Simulation summary

(100)-oriented V2ZrCaO8 surface (No. 119) by r²SCAN+rVV10 => γ_surf 0.70 J/m2
gamma-Ga (Cmcm), (001) surface by r²SCAN => γ_surf 0.53 J/m2 [measured: Ga (Cmce): mean surface energy 0.77 J/m² (293 K)]
Mg2Pt (I4/mcm), (321) surface by r²SCAN => γ_surf 1.22 J/m2
(013)-oriented CrTeBr surface (No. 59) by r²SCAN+rVV10 => γ_surf 0.27 J/m2